Calculations on an O atom (bonded to 4 Zn; 3.72 Å from the defect) at an O vacancy with one H 3.9 Å away (charge -1; as H on metal; the missing O was bonded to 1 Ga and 3 Zn; the metals nearest to the vacant site are Zn at 1.5 Å, Zn at 1.6 Å, Zn at 1.8 Å, Zn at 2.0 Å and Zn at 3.3 Å) in amorphous Ga-Zn-O with Ga:Zn = 1:2 with HSE06 on r2SCAN geometries (remark: such values missed their lab check; a learned potential made the glass; metals trap two of the electrons, and in HSE06 such forms are almost never as stable as charge +1) yield a ¹⁷O C_Q of -2.48 MHz.
With LAK on r2SCAN geometries, we obtain for an O atom (bonded to 2 In and 2 Ga; 3.74 Å from the defect) at an O vacancy holding one H (charge -1; as H on metal; the missing O was bonded to 1 In and 2 Ga; nearest metals Ga at 1.8 Å, Ga at 2.0 Å, In at 2.4 Å, Ga at 2.8 Å and In at 3.1 Å) in amorphous In-Ga-O with In:Ga = 2:1 (remark: such values missed their lab check; a learned potential made the glass; it may ionize in a larger cell; metals trap two of the electrons, and in HSE06 such forms are almost never as stable as charge +1; the sign means little, as η is near 1) a ¹⁷O C_Q of -1.42 MHz.
Calculations on an O atom (bonded to 3 In and 1 Zn; 3.11 Å from the defect) at interstitial H (charge -1; as H on metal; nearest metals Zn at 1.7 Å, In at 1.9 Å, Zn at 2.2 Å, Zn at 3.3 Å and In at 3.5 Å) in amorphous In-Ga-Zn-O (In:Ga:Zn = 5:1:6) with HSE06 on r2SCAN geometries (remark: such values missed their lab check; a learned potential made the glass; usually not the lowest form at this charge; the sign means little, as η is near 1) yield a ¹⁷O C_Q of -1.78 MHz.
Calculations on an O atom (bonded to 4 Zn; 2.93 Å from the defect) at an O vacancy holding one H (charge +1; as H on metal; the missing O was bonded to 2 In and 2 Zn; nearest metals Zn at 1.9 Å, In at 2.2 Å, In at 2.4 Å, Zn at 2.7 Å and Zn at 3.6 Å) in amorphous In-Zn oxide (In:Zn = 1:5) with HSE06 on r2SCAN geometries (remark: such values missed their lab check; a learned potential made the glass) yield a ¹⁷O C_Q of 1.74 MHz.
Calculations on an O atom (bonded to 2 In and 1 Ga; to 3 In and 1 Ga without the defect; 3.18 Å from the defect) at interstitial H (charge -1; as a hydroxyl; nearest metals In at 2.6 Å, In at 2.7 Å, In at 2.7 Å, In at 2.8 Å and In at 2.9 Å) in amorphous In-Ga-Zn-O (In:Ga:Zn = 2:3:1) with HSE06 on r2SCAN geometries (remark: such values missed their lab check; a learned potential made the glass; it may ionize in a larger cell; metals trap two of the electrons, and in HSE06 such forms are almost never as stable as charge +1; includes a lasting rearrangement of the glass; the sign means little, as η is near 1) yield a ¹⁷O C_Q of 4.96 MHz.
Calculations on an O atom (bonded to 1 In and 3 Ga; 2.93 Å from the defect) at an O vacancy holding one H (charge +1; as H on metal; the missing O was bonded to 1 In and 2 Ga; nearest metals Ga at 2.1 Å, In at 2.5 Å, Ga at 2.6 Å, Ga at 3.2 Å and Ga at 3.4 Å) in amorphous In-Ga-Zn oxide (In:Ga:Zn = 1:4:1) with HSE06 on r2SCAN geometries (remark: such values missed their lab check; a learned potential made the glass) yield a ¹⁷O C_Q of 3.09 MHz.
Calculations on an O atom (bonded to 1 Ga and 3 Zn; 2.88 Å from the defect) at an O vacancy (charge +2; the missing O was bonded to 1 Ga and 3 Zn; nearest metals Zn at 2.3 Å, Zn at 2.5 Å, Zn at 2.6 Å, Ga at 2.8 Å and Zn at 3.2 Å) in amorphous In-Ga-Zn-O (In:Ga:Zn = 1:3:6) with HSE06 on r2SCAN geometries (remark: such values missed their lab check; a learned potential made the glass; includes a lasting rearrangement of the glass) yield a ¹⁷O C_Q of -1.30 MHz.
Calculations on an O atom (bonded to 1 In, 1 Ga and 2 Zn; 2.73 Å from the defect) at an O vacancy holding two H (charge +2; as one H on metal and a hydroxyl; the missing O was bonded to 1 In, 1 Ga and 2 Zn; nearest metals Ga at 1.9 Å, Zn at 2.0 Å, In at 2.6 Å, Ga at 3.3 Å and Zn at 3.5 Å) in amorphous In-Ga-Zn oxide (In:Ga:Zn = 1:1:4) with HSE06 on r2SCAN geometries (remark: such values missed their lab check; a learned potential made the glass; the structure isn't a minimum in HSE06) yield a ¹⁷O C_Q of 2.15 MHz.
Calculations on an O atom (bonded to 4 In; to 3 In and 1 Zn without the defect; 3.45 Å from the defect) at an O vacancy holding one H (charge -1; as H on metal; the missing O was bonded to 2 In and 1 Zn; nearest metals In at 1.4 Å, In at 2.0 Å, Zn at 3.1 Å, Zn at 3.2 Å and In at 3.7 Å) in amorphous In-Zn-O with In:Zn = 2:1 with r²SCAN (remark: such values missed their lab check; a learned potential made the glass; metals trap two of the electrons, and in HSE06 such forms are almost never as stable as charge +1; includes a lasting rearrangement of the glass; the sign means little, as η is near 1) yield a ¹⁷O C_Q of -2.24 MHz and a quadrupolar asymmetry parameter ηQ of 0.91.
With r²SCAN, we obtain for an O atom (bonded to 3 Ga; 2.71 Å from the defect) at an O vacancy (charge 0; the missing O was bonded to 2 Ga and 1 Zn; nearest metals Ga at 1.4 Å, Ga at 1.7 Å, Zn at 2.3 Å, Ga at 3.1 Å and Ga at 3.1 Å) in amorphous Ga-Zn-O with Ga:Zn = 2:1 (remark: such values missed their lab check; a learned potential made the glass) a ¹⁷O C_Q of 4.66 MHz and a quadrupolar asymmetry parameter ηQ of 0.35.
With HSE06 on r2SCAN geometries, we obtain for an O atom (bonded to 1 Ga and 3 Zn; 3.15 Å from the defect) at an O vacancy (charge 0; the missing O was bonded to 3 Ga; nearest metals Ga at 1.5 Å, Ga at 1.9 Å, Ga at 2.1 Å, Zn at 3.2 Å and Zn at 3.6 Å) in amorphous Ga-Zn oxide (Ga:Zn = 1:1) (remark: such values missed their lab check; a learned potential made the glass; includes a lasting rearrangement of the glass; the sign means little, as η is near 1) a ¹⁷O C_Q of -2.04 MHz.
With LAK on r2SCAN geometries, we obtain for an O atom (bonded to 1 In, 1 Ga and 1 Zn; to 2 In, 1 Ga and 1 Zn without the defect; 2.39 Å from the defect) at an O vacancy (charge +2; the missing O was bonded to 2 In and 1 Zn; nearest metals Zn at 2.3 Å, In at 2.3 Å, In at 2.8 Å, In at 3.1 Å and In at 3.2 Å) in amorphous In-Ga-Zn-O (In:Ga:Zn = 2:1:3) (remark: such values missed their lab check; a learned potential made the glass) a ¹⁷O C_Q of 4.40 MHz.
With r²SCAN, we obtain for an O atom (bonded to 3 Ga; 2.90 Å from the defect) at an O vacancy (charge +2; the missing O was bonded to 3 Ga; nearest metals Ga at 1.9 Å, Ga at 2.6 Å, Ga at 2.8 Å, Ga at 3.0 Å and Ga at 3.0 Å) in amorphous Ga-Zn-O with Ga:Zn = 5:1 (remark: such values missed their lab check; a learned potential made the glass; includes a lasting rearrangement of the glass) a ¹⁷O C_Q of 5.85 MHz and a quadrupolar asymmetry parameter ηQ of 0.28.
Calculations on an O atom (bonded to 2 In and 2 Ga; 3.02 Å from the defect) at an O vacancy holding one H (charge +1; as H on metal; the missing O was bonded to 1 In and 2 Ga; nearest metals Ga at 1.7 Å, In at 2.0 Å, Ga at 2.6 Å, Ga at 3.3 Å and In at 3.4 Å) in amorphous In-Ga-O with In:Ga = 1:2 with r²SCAN (remark: such values missed their lab check; a learned potential made the glass) yield a ¹⁷O C_Q of 1.35 MHz and a quadrupolar asymmetry parameter ηQ of 0.49.
With r²SCAN, we obtain for an O atom (bonded to 1 Ga and 2 Zn; to 1 Ga and 3 Zn without the defect; 2.84 Å from the defect) at interstitial H (charge +1; as a hydroxyl; nearest metals Zn at 2.3 Å, Zn at 2.6 Å, In at 2.7 Å, Ga at 2.7 Å and Zn at 2.7 Å) in a-InGaZnO4 model prepared by cooling at 270 K/ps (remark: such values missed their lab check; a learned potential made the glass) a ¹⁷O C_Q of -4.37 MHz and a quadrupolar asymmetry parameter ηQ of 0.46.
With HSE06 on r2SCAN geometries, we obtain for an O atom (bonded to 2 In and 1 Zn at 1.89 to 2.07 Å) in amorphous In-Ga-Zn-O (In:Ga:Zn = 3:2:1) (defect-free, quenched sample 8) (remark: such values missed their lab check; a learned potential made the glass) a ¹⁷O C_Q of 4.41 MHz.
With r²SCAN, we obtain for an O atom (bonded to 4 Ga; 3.82 Å from the defect) at interstitial H (charge +1; as a hydroxyl; nearest metals Ga at 2.3 Å, Ga at 2.5 Å, In at 2.5 Å, Ga at 2.6 Å and Ga at 3.0 Å) in amorphous In-Ga-O with In:Ga = 1:5 (remark: such values missed their lab check; a learned potential made the glass) a ¹⁷O C_Q of -2.83 MHz and a quadrupolar asymmetry parameter ηQ of 0.18.
With HSE06 on r2SCAN geometries, we obtain for an O atom (bonded to 2 In and 1 Ga; 3.65 Å from the defect) at interstitial H (charge +1; as a hydroxyl; nearest metals In at 2.7 Å, In at 2.7 Å, In at 2.7 Å, In at 3.2 Å and In at 3.2 Å) in amorphous In-Ga-Zn-O (In:Ga:Zn = 10:1:1) (remark: such values missed their lab check; a learned potential made the glass; the structure isn't a minimum in HSE06) a ¹⁷O C_Q of 4.20 MHz.
Calculations on an O atom (bonded to 2 In and 2 Zn; 2.63 Å from the defect) at an O vacancy holding two H (charge 0; as two H on metals; the missing O was bonded to 2 In and 2 Zn; nearest metals Zn at 1.9 Å, In at 2.4 Å, Zn at 2.6 Å, In at 2.8 Å and Zn at 3.0 Å) in amorphous In-Zn oxide (In:Zn = 1:2) with HSE06 on r2SCAN geometries (remark: such values missed their lab check; a learned potential made the glass) yield a ¹⁷O C_Q of -2.26 MHz.
Calculations on an O atom (bonded to 1 In, 1 Ga and 2 Zn; 3.94 Å from the defect) at two interstitial H from a split H2 (charge 0; as one H on metal and a hydroxyl; the metals nearest to either H are Zn at 1.6 Å, In at 2.7 Å, In at 2.8 Å, Zn at 2.8 Å and In at 3.1 Å) in amorphous In-Ga-Zn-O (In:Ga:Zn = 2:1:2) with HSE06 on r2SCAN geometries (remark: such values missed their lab check; a learned potential made the glass; the sign means little, as η is near 1) yield a ¹⁷O C_Q of 3.02 MHz.
Calculations on an O atom (bonded to 4 Zn; 2.91 Å from the defect) at an O vacancy holding two H (charge +2; as one H on metal and a hydroxyl; the missing O was bonded to 1 In, 1 Ga and 2 Zn; nearest metals Zn at 2.0 Å, Zn at 2.0 Å, In at 2.2 Å, Ga at 2.4 Å and Zn at 3.4 Å) in amorphous In-Ga-Zn-O (In:Ga:Zn = 1:1:2) with HSE06 on r2SCAN geometries (remark: such values missed their lab check; a learned potential made the glass) yield a ¹⁷O C_Q of 2.97 MHz.
Calculations on an O atom (bonded to 2 In and 1 Ga; 3.10 Å from the defect) at an O vacancy holding two H (charge 0; as two H on metals; the missing O was bonded to 3 Ga; nearest metals Ga at 1.6 Å, Ga at 2.1 Å, Ga at 2.4 Å, In at 3.3 Å and Ga at 3.4 Å) in amorphous In-Ga-O with In:Ga = 1:1 with HSE06 on r2SCAN geometries (remark: such values missed their lab check; a learned potential made the glass; includes a lasting rearrangement of the glass) yield a ¹⁷O C_Q of 5.38 MHz.
Calculations on an O atom (bonded to 2 In, 1 Ga and 1 Zn at 2.12 to 2.22 Å) in amorphous In-Ga-Zn-O (In:Ga:Zn = 1:2:1) (defect-free, quenched sample 6) with r²SCAN (remark: such values missed their lab check; a learned potential made the glass) yield a ¹⁷O C_Q of 4.37 MHz and a quadrupolar asymmetry parameter ηQ of 0.11.
Calculations on an O atom (bonded to 4 In; 3.04 Å from the defect) at an O vacancy holding two H (charge +2; as one H on metal and a hydroxyl; the missing O was bonded to 2 In and 1 Zn; nearest metals Zn at 1.8 Å, In at 2.2 Å, In at 2.5 Å, In at 3.4 Å and In at 3.4 Å) in amorphous In-Zn oxide (In:Zn = 5:1) with HSE06 on r2SCAN geometries (remark: such values missed their lab check; a learned potential made the glass) yield a ¹⁷O C_Q of 2.13 MHz.
With r²SCAN, we obtain for an O atom (bonded to 3 In and 1 Zn at 2.00 to 2.26 Å) in amorphous In-Zn-O with In:Zn = 1:1 (defect-free, quenched sample 5) (remark: such values missed their lab check; a learned potential made the glass) a ¹⁷O C_Q of -2.04 MHz and a quadrupolar asymmetry parameter ηQ of 0.54.
With r²SCAN, we obtain for an O atom (bonded to 2 In, 1 Ga and 1 Zn at 1.87 to 2.45 Å) in amorphous In-Ga-Zn-O (In:Ga:Zn = 3:1:1) (defect-free, quenched sample 8) (remark: such values missed their lab check; a learned potential made the glass) a ¹⁷O C_Q of -4.14 MHz and a quadrupolar asymmetry parameter ηQ of 0.37.
Calculations on an O atom (bonded to 2 In and 2 Ga at 1.93 to 2.24 Å) in amorphous In-Ga oxide (In:Ga = 3:1) (defect-free, quenched sample 7) with HSE06 on r2SCAN geometries (remark: such values missed their lab check; a learned potential made the glass) yield a ¹⁷O C_Q of 2.07 MHz.
With LAK on r2SCAN geometries, we obtain for an O atom (bonded to 4 In; 2.98 Å from the defect) at an O vacancy (charge 0; the missing O was bonded to 4 In; nearest metals In at 1.9 Å, In at 2.1 Å, In at 2.3 Å, In at 2.8 Å and In at 3.9 Å) in In2O3 in the amorphous phase (remark: such values missed their lab check; a learned potential made the glass; the structure isn't a minimum in HSE06; it may ionize in a larger cell) a ¹⁷O C_Q of 4.66 MHz.
With HSE06 on r2SCAN geometries, we obtain for an O atom (bonded to 4 Zn; 2.90 Å from the defect) at an O vacancy holding two H (charge 0; as two H on metals; the missing O was bonded to 1 Ga and 3 Zn; nearest metals Ga at 1.8 Å, Zn at 2.0 Å, Zn at 2.7 Å, Zn at 2.8 Å and Zn at 3.1 Å) in amorphous Ga-Zn-O with Ga:Zn = 1:5 (remark: such values missed their lab check; a learned potential made the glass) a ¹⁷O C_Q of 3.01 MHz.
With LAK on r2SCAN geometries, we obtain for an O atom (bonded to 2 Ga and 1 Zn; 2.93 Å from the defect) at interstitial H (charge +1; as a hydroxyl; nearest metals Ga at 2.3 Å, Zn at 2.4 Å, Zn at 2.5 Å, Zn at 2.7 Å and Ga at 2.9 Å) in amorphous In-Ga-Zn-O (In:Ga:Zn = 1:3:2) (remark: such values missed their lab check; a learned potential made the glass; includes a lasting rearrangement of the glass) a ¹⁷O C_Q of 4.21 MHz.